crystal; space group; system; theory; remark; result
Zn₇Se₅Te₂; R3m; V_Zn[0] defect (site 7 of 7), calculated in a cell of 42 atoms; r2SCAN; doubtful; "total spin magnetic moment of the cell 0.500 μB; largest atomic spin magnetic moment 0.076 μB"
ZnSnSiO₅; Amm2; V_Zn[0] defect (2-fold site), calculated in a cell of 48 atoms; r2SCAN; -; "total spin magnetic moment of the cell 2.001 μB; largest atomic spin magnetic moment 0.273 μB"
Cs₂LiAlCl₆; Fm-3m; Pb_Al defect, site fraction 1/4; r2SCAN; -; "total spin magnetic moment of the cell 0.998 μB; largest atomic spin magnetic moment 0.227 μB"
In₃Ga₃Al₂N₈; Pm; V_N[0] defect (site 8 of 8), calculated in a cell of 32 atoms; PBEsol; doubtful; "total spin magnetic moment of the cell 0.238 μB; largest atomic spin magnetic moment 0.016 μB"
SrP₄; P2₁/c; Pᵢ[0] defect, calculated in a cell of 30 atoms; PBEsol; doubtful; "total spin magnetic moment of the cell 0.397 μB; largest atomic spin magnetic moment 0.043 μB"
Na₂TlBiI₆; R3; V_Na[0] defect (site 1 of 2), calculated in a cell of 30 atoms; PBEsol; doubtful: the moment doesn't fit the electron count, so bands are partly filled on this k-mesh; "total spin magnetic moment of the cell 0.556 μB; largest atomic spin magnetic moment 0.100 μB"
distrontium divanadate; C2/m; Ti_V defect, site fraction 1/6; LDA+U; -; "total spin magnetic moment of the cell 1 μB; largest atomic spin magnetic moment 0.415 μB"
LiH2OCl; Pmma; Se substituting for Cl, 1 in 8; PBEsol; -; "total spin magnetic moment of the cell 1 μB; largest atomic spin magnetic moment 0.420 μB"
SnGeSe₂; -; V_Ge[0] defect (site 1 of 2) in a sheet, calculated in a cell of 32 atoms; HISS; doubtful; total spin magnetic moment of the cell 2 μB
InSiTe₃; P-31m; Ru_In defect, site fraction 1/6; TASK; doubtful; "total spin magnetic moment of the cell 0.500 μB; largest atomic spin magnetic moment 0.329 μB"
Pt₂AgS₄; P2/m; As_S defect (next to 2 Ag and 2 Pt), site fraction 1/16; rVV10; doubtful: the moment doesn't fit the electron count, so bands are partly filled on this k-mesh; "total spin magnetic moment of the cell 0.816 μB; largest atomic spin magnetic moment 0.187 μB"
zinc-blende gallium mononitride; -; Cr_Ga defect, x_Cr = 3.7%; DD-RSH-CAM; -; "total spin magnetic moment of the cell 3 μB; largest atomic spin magnetic moment 2.895 μB"
CdZn₃Sn₂O₈; R-3m; V_Zn[0] defect, calculated in a cell of 28 atoms; PBEsol; -; "total spin magnetic moment of the cell 2 μB; largest atomic spin magnetic moment 0.186 μB"
Sc₂Ga₂GeO₈; C2/m; V_Sc[0] defect, calculated in a cell of 26 atoms; PBEsol; -; "total spin magnetic moment of the cell 3 μB; largest atomic spin magnetic moment 0.770 μB"
La2YScO6; R3; Ba substituting for La (site 2 of 2), 1 in 6; LDA; doubtful: the moment doesn't fit the electron count, so bands are partly filled on this k-mesh; "total spin magnetic moment of the cell 0.896 μB; largest atomic spin magnetic moment 0.159 μB"
LiLa₂FeO₆; R-3; Ir_Fe defect, site fraction 1/4; rVV10; not the ground state; "total spin magnetic moment of the cell 11 μB; largest atomic spin magnetic moment 2.199 μB"
Cu₂CdSnS₂Se₂; Fmm2; Bi_Sn defect, site fraction 1/4; rMS-RPBEl; doubtful; "total spin magnetic moment of the cell 0.196 μB; largest atomic spin magnetic moment 0.019 μB"
Mg2Cd3S5; Imm2; neutral Cd vacancy (site 1 of 2), 30-atom cell; PBEsol+D3(BJ); doubtful: the moment doesn't fit the electron count, so bands are partly filled on this k-mesh; "total spin magnetic moment of the cell 1.593 μB; largest atomic spin magnetic moment 0.189 μB"
Sn₃Ge₁₁Si₂; P3m1; V_Sn[0] defect (site 2 of 3), calculated in a cell of 48 atoms; MS-PBEl; doubtful: the moment doesn't fit the electron count, so bands are partly filled on this k-mesh; "total spin magnetic moment of the cell 0.889 μB; largest atomic spin magnetic moment 0.176 μB"
MgCd₆ZnSe₈; I-4m2; V_Cd[0] defect, calculated in a cell of 32 atoms; r2SCAN+D3(BJ)-ATM; doubtful: the moment doesn't fit the electron count, so bands are partly filled on this k-mesh; "total spin magnetic moment of the cell 1.25 μB; largest atomic spin magnetic moment 0.210 μB"
Li₄Ca₂MgSi₂N₆; C2/m; Pb_Li defect, site fraction 1/12; HLE16; -; "total spin magnetic moment of the cell 1.001 μB; largest atomic spin magnetic moment 0.269 μB"
Ti₃FePd₁₂; P-6m2; Bᵢ[0] defect, calculated in a cell of 48 atoms; PBEsol; doubtful; total spin magnetic moment of the cell 13.29 μB
Al₂MnWO₈; Cmmm; Mg_Al defect, site fraction 1/4; r2SCAN; -; "total spin magnetic moment of the cell 5.016 μB; largest atomic spin magnetic moment 2.576 μB"
hexagonal perovskite Ba₅Ta₄O₁₅; -; Ir_Ta defect (3-fold site), site fraction 1/4; r2SCAN+rVV10; -; total spin magnetic moment of the cell 2 μB